DFT results

Within GGA-PBEsol, hexagonal ZnAgSr (space group P6̄2m) (remark: without LO-TO splitting) is found to have a highest-frequency Γ mode without LO–TO splitting of 147 1/cm.

Within r2SCAN+D3(BJ), trigonal ordered W₀.₂₅Mo₀.₇₅SSe₀.₅Te₀.₅ (space group P3m1) (ordered P3m1 structure with 8% unlike-atom pairs) is found to have a calculated density of 6.943 g cm⁻³, a mean NN distance of 2.501 angstrom, a lattice constant a of 3.284 angstrom and a lattice parameter c of 51.88 angstrom.

monoclinic InZnSr (space group C2/m) (same cell size and shape as CaZnIn) was studied in DFT-LDA, where its calculated band gap equals 0.0 eV.

cubic Sn₇Pd₃ (space group Im3̄m) was studied in mBEEF, where its calculated band gap equals 0.0 eV.

InGa2N2Sb (space group P3m1) (on the lattice of InAl2N2Sb) was studied in r²SCAN, where its calculated band gap equals 0.0 eV.

Within HSE, Zr2W2N3 (space group C2/m) (+1.6% uniaxial strain along [100]) is found to have an average volume per atom of 12 Å³ per atom.

Au3TeO3F3 (space group R3) was studied in PBEsol+D3(BJ) (remark: doubtful: it includes the strain energy of another functional's geometry), where its E_form equals -0.5 eV/atom.

Within HSE, orthorhombic ordered Mg₀.₅Zn₀.₅Na₂SiSe₄ (space group Amm2) is found to have a longest Mg–neighbour distance in the first coordination sphere of 2.597 angstrom.

monoclinic LuYH₂O₂S₂ (space group Pm) was studied in SCAN, where its electron band mass equals 1.32 m_e.

tetragonal In₄LiY₅ (space group P4/mmm) (uniaxial [100] strain of +2.4%, laterally clamped) was studied in r²SCAN, where its DOS near E_F (about ±0.2 eV) equals 0.675 states/eV per atom, its elastic strain energy equals 3.157 meV atom⁻¹ and its σ (uniaxial, tension positive) equals 1.610 GPa.

tetragonal diniobium nitride (space group I4₁/amd) was studied in vdW-DF3-opt2, where its DOS near E_F (about ±0.2 eV) equals 0.509 states/eV per atom.

Within r²SCAN, ThSeF2 (space group Pmmn) is found to have an average volume per atom of 17 Å³ per atom.

Within GGA-PBEsol, Cu2CdSiS3Se (space group Cm) is found to have an average volume per atom of 20 Å³ per atom.

Within r2SCAN+rVV10, trigonal Zr₂O (space group P3̄m1) is found to have an E_form of -2.0 eV/atom.

cubic NbHfSrLiO₆ (space group F4̄3m) was studied in SCAN, where its average volume per atom equals 13 Å³ per atom.

trigonal Al₂In₄P₅As (space group P3m1) was studied in r²SCAN, where its electron band mass equals 0.11 m_e.

Within DFT-LDA, FeNi4 (space group I4/m) is found to have a lowest optical-branch frequency at the BZ center (negative for an imaginary mode) of 210.1 1/cm.

Within BLYP, trigonal ZnMg₅Se₃Te₃ (space group P3m1) (biaxially strained by +1.5% in the (112̄0) plane) is found to have an electron band mass of 0.16 m_e.

Within TPSS, Ni2CuSn (space group P4/mmm) (remark: doubtful: it includes the strain energy of another functional's geometry) is found to have an E_form of -0.2 eV/atom.

Within GGA-PBEsol, tetragonal FeRb₂F₅ (space group P4/mmm) is found to have a magnetic moment per atom of 0.0 μB/atom.

Within GGA-PBEsol, Nb2V3Mo (space group R-3m) (-3% biaxial strain in the (0001) plane, other dimensions held) is found to have an elastic strain energy of 41.67 meV atom⁻¹ and a half-trace of the in-plane stress tensor (compression negative) of -15.55 GPa.

tetragonal AuPt₄Hf₅ (space group P4/mmm) was studied in GGA-PBEsol (remark: without LO-TO splitting), where its highest-frequency Γ mode without LO–TO splitting equals 152 1/cm.

orthorhombic dimolybdenum carbide (space group Pnma) was studied in OFR2, where its reflectance R at λ = 589 nm equals 55.50 %, its refractive index at 589 nm equals 3.781, its optical extinction coefficient at a wavelength of 589 nm equals 3.336, its refractive index at 193 nm equals 1.887 and its optical extinction coefficient at a wavelength of 193 nm equals 2.536.

Hg2Be2S3Te (space group Cm) was studied in HSE, where its calculated smallest valence-to-conduction band gap at the same k-point equals 1.521 eV and its median energy of optical transitions equals 6.039 eV.